Sc$_2$AlN$_3$ (P$\bar{3}$m1), 33% unlike-species pairs, P3m1 ordering by GGA-PBEsol -> energy per atom referenced to the P$\bar{3}$m1-ordered phase with 33% unlike pairs 0.095 meV atom⁻¹